First-principles data

When a sheet of WMoS2Te2 is calculated with PBEsol, the calculated min. direct gap is 1.420 eV. We ran revPBE on a 2D sheet of P (-0.8% biaxial strain in its plane) (remark: without LO-TO splitting) and found that its ω$_{max}$(Γ) is 461 cm⁻¹. We ran LDA on a 2D sheet of PbCl$_2$ (on the lattice of PbBr2) and found that its electron affinity χ is 4.59 eV. We ran MACE-MPA-0 (machine-learned potential) on Fe5Co3Pt2 (P4/mmm) and found that its arithmetic mean of the Voigt and Reuss shear moduli is 83.68 GPa, its Young's modulus (Voigt–Reuss–Hill average) is 220.4 GPa, its C$_{11}$ is 299.5 GPa, its C$_{12}$ is 116.5 GPa, its C$_{13}$ is 179.8 GPa and its C$_{33}$ is 256.0 GPa. When NiCo$_4$Si$_{10}$ (R$\bar{3}$m) (+1.5% shear strain between [1-100] and [0001]) is calculated with LDA, the average DOS within approximately ±0.4 eV of the Fermi level is 0.299 states/eV per atom. When Ag2PbSbI (P3m1) is calculated with rev-vdW-DF2, the C$_{13}$ is 26.78 GPa, the C$_{33}$ is 44.19 GPa, the C$_{44}$ is 3.66 GPa and the ν (Hill average) is 0.407. When B1 SrTe (-0.8% biaxial strain in the (001) plane) is calculated with PBE, the cell volume per atom is 37.2 A^3/atom. When In$_3$P$_2$As (Imm2) is calculated with GW (G₀W₀@PBE), the calculated energy band gap is 0.97 eV.